Au (Fm-3m), Cl on Au's site | LAK + defect scattering theory | residual resistivity per atomic percent in the dilute limit: 6.57 μΩ cm per at.%
monoclinic HfO2 (P21/c), Ti on Hf's site next to interstitial H, charge 0, spin 1/2, about C1 symmetry, nucleus: Ti with 7 O at 2.08 to 2.20 Å and 1 H at 2.20 Å, part of the defect and with the most spin | HSE | Voronoi atomic spin population ρ: 0.900 electrons | l = 0 projected spin population in the atom's PAW sphere: 0.005 electrons | local p-channel spin population (PAW-sphere projection): 0.007 electrons | d contribution to the site's PAW-sphere spin magnetisation: 0.870 electrons
gas-phase ion-pair formation e⁻ + PMe2Ph → PMePh⁺ + CH3⁻ + e⁻ | ωB97M-V//ωB97X-D3(BJ) (remark: not checked against measurements) | 0 K thermochemical threshold energy: 10.06 eV
GaN, lithium–hydrogen defect pair (Li_Ga–H_i), charge -1, C3v symmetry, local vibrational mode: the 2nd highest of 6, a bend or wag of H across its bond to N, 2-fold degenerate | PBEsol at r2SCAN's lattice | harmonic wavenumber ν̃: 802 cm^-1
3R-MoS2 (R3m), interstitial Cu | HSE | shortest Cu–S bond length, q = +1: 2.13 Å
the reaction Al(CH3CH(CH2)CH3)2(EtCp)* → Al(CH3CH(CH2)CH3)(EtCp)* + CH3CH(CH2)CH3* on Al-terminated RuAl(100) | optB88-vdW//rev-vdW-DF2 (remark: the same calculation in rev-vdW-DF2 missed its lab check) | forward barrier E_a,fwd, referenced to the adsorbed reactant: 0.48 eV | E_TS relative to the gas-phase reactant: -1.63 eV
Hf-doped wurtzite GaN with Hf on 6.25% of cation sites and charge-compensating vacancies on 2.08% of cation sites, stress-free, one quasi-random Ga44Hf3N48 cell, single domain | r2SCAN+rVV10 | clamped-ion contribution to the piezoelectric constant e33: -0.86 C m⁻² | internal-strain contribution to the piezoelectric constant e33: 1.79 C m⁻² | clamped-ion elastic stiffness C33: 442 GPa
bare NiAl(110), surface Al atom (bonded to 6 Ni and 4 Al, and to C of the adsorbate; level with the adsorbate-free surface's top heavy atom; one of 2 alike) beside reacted CF2 (split into CF (on Al and Ni) and F (on Al)), coverage 1.08 per nm² | r2SCAN ΔSCF on r2SCAN+rVV10 geometries (remark: its lab check passed, but had no case like this; its calibration, in a metal, may not carry over; other products may be lower) | Al 2p3/2 binding energy (referenced to the Fermi level, calibrated to one measured line): 72.47 eV
1 ML H(fcc)/Ru(0001), surface Ru atom (bonded to 2 H and 9 Ru; level with the adsorbate-free surface's top heavy atom) beside reacted O3 (split into H2O2 (with H2 from the slab, on Ru) and O (on Ru)), coverage 0.99 per nm² | r2SCAN+rVV10 (remark: other products may be lower) | bond distance R(Ru–H): 1.87 Å | shortest Ru–Ru bond length: 2.58 Å | maximum Ru–Ru bond length: 2.74 Å
SnO2:Ta (P42/mnm, 4.17% of the Sn sublattice, [Ta] = 1.1×10²¹ cm⁻³), periodic array of neutral dopants, at the undoped r2SCAN lattice, no spin-orbit coupling | TASK on r2SCAN geometries (remark: not checked against measurements) | height of the Fermi level above the conduction band bottom in the undoped crystal with the same free-electron density and a uniform neutralising background: 1.215 eV
unsaturated Si bond (backing atoms Ge, Ge, Si) in the vicinity of the boundary between HfO2/SiO2 and Si0.75Ge0.25(001) constrained to the Si in-plane lattice parameter, 0.6 Å into the Si0.75Ge0.25 from interface 4, the lower (001) face of Si0.75Ge0.25 against SiO2 | HSE (remark: one site in one model) | net spin magnetic moment in charge state +1: 0.00 μ_B | length of the shortest bond formed by the Si atom, with Ge, charge state +1: 2.313 Å | IAO atomic charge of Si for the defect in charge state +1: 0.23 e
dissociation of adsorbed CH3CC into adsorbed CH2CC and H on Mo(110) | harmonic transition-state theory on RPBE//rev-vdW-DF2 | decadic logarithm of the forward rate coefficient in s⁻¹ at 200 °C: 5.4 | decadic logarithm of the forward rate coefficient in s⁻¹ at 300 °C: 6.7 | decadic logarithm of the forward rate coefficient in s⁻¹ at 400 °C: 7.6 | log10 of the reverse rate constant in s⁻¹ at 300 °C, per site at unit coverages: 8.1